First-principles data

Q: What does rev-vdW-DF2 give for the band of the Si-O stretch of OH bonded to Si (the lower in wavenumber of 2 such; one mode per cell) at the reacting site after the step O-H* + SiMe3(NMe2) → O-SiMe3* + HNMe2 on hydroxylated α-quartz SiO2(0001) with 9.7 geminal Si–OH per nm² (supercell cross-section 1.4 nm²) (remark: not checked against measurements; the product may have lower forms; less sure, as it couples to atoms that were held)?
A: The out-of-plane IR intensity per cell is 7.8 km/mol.